First-principles data

AgInSn (Pmc2_1)
functional: DFT-r2SCAN
formation energy from the elements: 0.04 eV per atom

AgORb5STe (P4mm)
functional: DFT-r2SCAN
average electron effective mass: 0.43 m_e

CaPt2Sn (P4/mmm)
functional: DFT-HSE06
calculated energy gap: 0.00 eV

Co5Pt (Cmmm)
functional: DFT-PBEsol
magnetic moment per atom: 1.44 μB/atom